First-principles data

elemental silver (Fm3̄m), Se_Ag at the ISF on the (111) plane by r2SCAN (VASP) (remark: this method missed its lab check) => change in the fault energy per 1% of sites (estimated for a dilute random solution) -4.0 mJ/m²
reaction Ta((CH3)3CN)(NH2)* → Ta((CH3)3CN)* + NH2* on N-terminated ε-TaN(10-11) by rev-vdW-DF2 => Ta-N distance in the transition state (breaking bond) 3.33 Å, magnitude of the transition state's imaginary frequency (rigid slab) 146 cm-1, net Bader charge on the adsorbate in the transition state -0.59 e, zero-point correction to the forward barrier -0.03 eV